{"compound": "indium aluminum arsenide (InAl₃As₄)", "space_group": "P4̄3m", "system": "point defect Li_Al, an ordered alloy", "method": "HSE", "remark": "this charge state isn't settled", "distance between Li and its nearest neighbor As in the +1 charge state [Å]": 2.55, "displacement of Li from the lattice site in charge state +1 [Å]": 0.19}